{"formula": "amorphous 1:1:2 indium-gallium-zinc oxide", "case": "O atom (bonded to 1 Ga and 2 Zn; 3.76 Å from the defect) at an O vacancy holding one H (charge -1; as H on metal; the missing O was bonded to 1 In, 1 Ga and 1 Zn; nearest metals Ga at 1.7 Å, In at 2.2 Å, Zn at 2.4 Å, Zn at 3.1 Å and Zn at 3.2 Å)", "xc": "HSE06 on r2SCAN geometries", "remark": "such values missed their lab check; a learned potential made the glass; it may ionize in a larger cell; metals trap two of the electrons, and in HSE06 such forms are almost never as stable as charge +1", "nuclear quadrupole coupling constant C_Q of ¹⁷O [MHz]": 4.43}